Task: estimate the DFT (r2SCAN) result for LuScO$_3$ [P6$_3$cm].
Answer: formation enthalpy -3.81 eV atom⁻¹

Task: estimate the r²SCAN+U result for Li$_2$Cr$_3$TiO$_8$ [R-3m].
Answer: formation enthalpy -2.52 eV atom⁻¹

When GeTe (R3m) is measured, the formation enthalpy is -7.8 kcal/mol (298 K).
Task: estimate the rev-vdW-DF2 result for rock-salt GeTe.
Answer: formation enthalpy -0.09 eV atom⁻¹

Q: What does DFT (r2SCAN) give for B1 YS?
A: The formation enthalpy is -2.26 eV atom⁻¹.

Q: What does DFT (r2SCAN) give for Cu$_3$Ge [P6$_3$/mmc]?
A: The formation enthalpy is 0.02 eV atom⁻¹.

Task: estimate the DFT (r2SCAN) result for Hf$_3$Ti$_2$Ge$_3$ [P6$_3$/mcm].
Answer: formation enthalpy -0.82 eV atom⁻¹

Task: estimate the revTPSS result for ZrCuSiAs [P4/nmm].
Answer: formation enthalpy -0.72 eV atom⁻¹

Q: What does DFT (r2SCAN) give for BaAl(BO$_3$)F$_2$ [P6$_3$/m]?
A: The formation enthalpy is -3.45 eV atom⁻¹.